With r2SCAN ΔSCF on r2SCAN+rVV10 geometries, we obtain for a Hf atom (in HfI3; bonded to 3 I, and to 3 O of the surface) of the adsorbed product of the step O-H* + HfI4 → O-HfI3* + HI on hydroxylated α-Al2O3(0001), with 15.3 bridging OH per nm² (coverage 0.73 per nm²) (remark: not checked against measurements; the product may have lower forms; less sure for a transition metal in a compound) a core-level Hf 4f7/2 binding-energy shift (relative to Hf bonded to 4 I in gaseous HfI4) of -2.44 eV, an initial-state part of the Hf 4f7/2 shift (relative to Hf bonded to 4 I in gaseous HfI4) of -1.95 eV and a final-state (screening) part of the Hf 4f7/2 shift (relative to Hf bonded to 4 I in gaseous HfI4) of -0.49 eV.

Calculations on SiBr* → Br* + Si* on Si-precovered Mo(110) (14.3 Si atoms/nm²) (supercell area of 1.12 nm²) with harmonic transition-state theory on rev-vdW-DF2 (remark: this method missed its lab check on clean surfaces' barriers; the surface itself rearranges; the layer rearranges into a higher form than its reference, and a lower one may exist; a lower path, on which other bonds change too, may exist) yield a log10 of the backward rate constant in s⁻¹ (300 °C, per site at unit coverages) of 5.2.